First-principles data

With RPBE, we obtain for diffusion of the interstitial B along the Σ7 (321)[-111] symmetric tilt grain boundary in CsCl-type NiAl (remark: not checked against measurements) a point-defect segregation energy from bulk NiAl (negative if exothermic) of -2.40 eV.